Calculated properties

HSE06 run on BaPt2Ge [P63/mmc] finished: volume = 23.6 Å³/atom
HSE06 run on Ta6AgAu [Pm-3, No. 200] finished: computed band gap = 0.00 eV